DFT (LDA) predicts that BiAgSrSe3 [P2_1/m, No. 11] has an average electron effective mass of 0.23 m₀.

DFT (LDA) predicts that ZnBaSe2 [P4_2/m, No. 84] has an average electron effective mass of 0.27 m₀.